DFT results

| crystal | case | method | remark | result |
|---|---|---|---|---|
| CH₂CHCHCH* + O* -> CH₂CHCCH* + OH* on Rh (100) | - | rev-vdW-DF2 | - | C-H distance in the transition state (breaking bond) 1.44 Å; H-O distance in the transition state (forming bond) 1.23 Å; magnitude of the transition state's imaginary frequency (rigid slab) 1551 cm-1; net Bader charge on the adsorbate in the transition state -0.92 e; zero-point correction to the forward barrier -0.15 eV |
| reaction Ir(C2H4)2(acac)* → Ir(CH3C(O)CHC(CH2)O)(C2H4)2* + H* on Ir(100) | acac: acetylacetonate | rev-vdW-DF2 | it probably has a faster way to split | C-H distance in the transition state (breaking bond) 1.37 Å; magnitude of the transition state's imaginary frequency (rigid slab) 536 cm-1; net Bader charge on the adsorbate in the transition state -0.20 e; zero-point correction to the forward barrier -0.15 eV |
| reaction Cu(hfac)(vtms)* → Cu(CF3C(O)CC(CF3)O)(vtms)* + H* on Al-terminated θ-CuAl2(001) precovered with 5.5 C2H5 per nm² | 1.83 nm² cell, hfac: hexafluoroacetylacetonate, vtms: vinyltrimethylsilane, SiC5H12 | rev-vdW-DF2 | the surface itself rearranges; the layer rearranges into a higher form than its reference, and a lower one may exist | C-H distance in the transition state (breaking bond) 1.78 Å; magnitude of the transition state's imaginary frequency (rigid slab) 431 cm-1; zero-point correction to the forward barrier -0.24 eV |
| CH₂CCH₂* + O* -> CH₂CCH* + OH* on Pt (111) | - | rev-vdW-DF2 | - | C-H distance in the transition state (breaking bond) 1.40 Å; H-O distance in the transition state (forming bond) 1.20 Å; magnitude of the transition state's imaginary frequency (rigid slab) 1265 cm-1; net Bader charge on the adsorbate in the transition state -0.58 e; zero-point correction to the forward barrier -0.15 eV |
| reaction Ru(tmm)(CO)3* + O* → Ru(CH2C(CH)CH2)(CO)3* + OH* on Ru(10-15) precovered with 8.9 O per nm² | 1.69 nm² cell, tmm: trimethylenemethane | rev-vdW-DF2 | the layer has a lower arrangement that the search missed; the barrier may be far too high, as the path may not begin at the reactant's lowest pose; the layer rearranges into a higher form than its reference, and a lower one may exist; the search may have missed a lower arrangement of the layer | C-H distance in the transition state (breaking bond) 1.38 Å; H-O distance in the transition state (forming bond) 1.39 Å; magnitude of the transition state's imaginary frequency (rigid slab) 1381 cm-1; net Bader charge on the adsorbate in the transition state -1.05 e; zero-point correction to the forward barrier -0.19 eV |